At the HSE06-D3(BJ) on r²SCAN+rVV10 geometries level, an antiparallel PtSe2/HfS2 heterobilayer (PtSe2 on top) sliding from AbC AcB to AbC BaC stacking (stacking listed bottom to top, anions in uppercase, layers strained to a common in-plane lattice constant) (remark: not checked against measurements) shows a change in the electrostatic potential jump, upper minus lower vacuum of -73.3 mV and a switchable 2D polarization (half the absolute change in out-of-plane dipole moment per unit area) of 0.324 pC/m. At the rev-vdW-DF2 level, AP-stacked bilayer HfSe2 along the sliding path from AbC AcB to AbC BaC (in-plane lattice strained -4% along both axes, site letters run upward, cations lowercase and anions uppercase) (remark: not checked against measurements; rough, as the gap is nearly or fully closed) shows a change in the electrostatic potential jump, upper minus lower vacuum of -31.1 mV and a switchable 2D polarization (half the absolute change in out-of-plane dipole moment per unit area) of 0.138 pC/m. At the r²SCAN+rVV10 level, a bilayer of α-In2Se3 (fourfold side down) sliding from AbBcA BcCaB to AbBcA CaAbC stacking (sites lettered from the bottom, anions in capitals) (remark: not checked against measurements; rough, as the gap is nearly or fully closed; a layer's own planes slip at some shifts, so it may keep its form only by symmetry) shows a change in the electrostatic potential jump, upper minus lower vacuum of 2.0 mV, a switchable 2D polarization (half the absolute change in out-of-plane dipole moment per unit area) of 0.009 pC/m, an interlayer binding energy (in AbBcA BcCaB stacking) of 15.80 meV/Å² and a peak interlayer shear stress (out of AbBcA BcCaB stacking) of 338 MPa. At the HSE06-D3(BJ) on r²SCAN+rVV10 geometries level, an antiparallel PtSe2/ZrS2 heterobilayer (PtSe2 on top) sliding from AbC AcB to AbC BaC stacking (stacking listed bottom to top, anions in uppercase, layers strained to a common in-plane lattice constant) (remark: not checked against measurements) shows a change in the electrostatic potential jump, upper minus lower vacuum of -84.6 mV and a switchable 2D polarization (half the absolute change in out-of-plane dipole moment per unit area) of 0.374 pC/m. According to HSE06-D3(BJ) on r²SCAN+rVV10 geometries, a parallel H-MoTe2 homobilayer along the lateral displacement pathway from AbA BcB to AbA CaC (1 GPa out-of-plane compression, bottom-to-top site notation, anions capitalized) (remark: not checked against measurements) has a change in the electrostatic potential jump, upper minus lower vacuum of 135.9 mV and a switchable 2D polarization (half the absolute change in out-of-plane dipole moment per unit area) of 0.602 pC/m. According to HSE06-D3(BJ) on r²SCAN+rVV10 geometries, an antiparallel bilayer of CdI2-type CaCl2 on InSe sliding from AbbA BaC to AbbA CbA stacking (sites lettered from the bottom, anions in capitals, strained to a common lattice) (remark: not checked against measurements) has a change in the electrostatic potential jump, upper minus lower vacuum of 62.9 mV and a switchable 2D polarization (half the absolute change in out-of-plane dipole moment per unit area) of 0.278 pC/m. According to r²SCAN+rVV10, a parallel bilayer of WSi2N4 sliding from AbBcBbA BcCaCcB to AbBcBbA CaAbAaC stacking (stacking order: bottom → top, anions: uppercase) (remark: not checked against measurements) has a change in the electrostatic potential jump, upper minus lower vacuum of -267.2 mV, a switchable 2D polarization (half the absolute change in out-of-plane dipole moment per unit area) of 1.183 pC/m, an interlayer E_bind of 27.21 meV/Å^2, a potential energy barrier for sliding one layer over the other of 12.71 meV per unit cell, an activation energy per unit area for layer sliding of 1.751 meV/Å^2 and an interlayer shear strength of 524 MPa. According to r²SCAN+rVV10, a parallel bilayer of ZrS2 on H-MoTe2 sliding from AbA BcA to AbA CaB stacking (stacking listed bottom to top, anions in uppercase, layers strained to a common in-plane lattice constant) (remark: not checked against measurements; rough, as the gap is nearly or fully closed) has a change in the electrostatic potential jump, upper minus lower vacuum of 7.2 mV, a switchable 2D polarization (half the absolute change in out-of-plane dipole moment per unit area) of 0.032 pC/m, an interlayer binding energy (in AbA BcA stacking) of 20.20 meV/Å², a sliding barrier (out of AbA BcA stacking) of 31.52 meV per unit cell, a sliding barrier per area (out of AbA BcA stacking) of 2.805 meV/Å² and an activation barrier Ea for lateral sliding from the AbA CaB stacking order of 2.52 meV per unit cell.